Calculated properties

r2SCAN+rVV10 run on TiCrCo2 (P4/mmm), neutral Co-on-Cr antisite, 32-atom cell (remark: doubtful) finished: average DOS within approximately ±0.4 eV of the Fermi level = 0.491 states/eV per atom, spin polarization near the Fermi level = 42.95 %, net spin magnetization integrated over the cell = 33.01 μ_B, largest single-site spin moment (m_max) = 2.539 μ_B
r2SCAN run on NbSn3S8, ultrathin sheet finished: average DOS within approximately ±0.4 eV of the Fermi level = 0.200 states/eV per atom
r2SCAN run on TaTi2SiC4 (P3m1), N-for-C substitution (next to 3 Si and 1 Ta), 1 in 16 finished: average DOS within approximately ±0.4 eV of the Fermi level = 0.218 states/eV per atom
r2SCAN+SOC run on LaSc3Zn4 (P4/mmm) finished: average DOS within approximately ±0.4 eV of the Fermi level = 0.833 states/eV per atom
r2SCAN+rVV10 run on Ta4ZnGaC2 (P-6m2), Cd-for-Ga substitution, 1 in 4 finished: average DOS within approximately ±0.4 eV of the Fermi level = 0.334 states/eV per atom
PBEsol run on NbNi2Al3 (P4/mmm), neutral vacant Al site (4-fold site), 24-atom cell finished: average DOS within approximately ±0.4 eV of the Fermi level = 0.510 states/eV per atom
r2SCAN run on Y2AgSn (P4/mmm), Pt-for-Ag substitution, 25% Pt finished: average DOS within approximately ±0.4 eV of the Fermi level = 0.627 states/eV per atom
PBEsol run on TiMo6Al (C2/m), neutral C interstitial, 24-atom cell finished: average DOS within approximately ±0.4 eV of the Fermi level = 0.652 states/eV per atom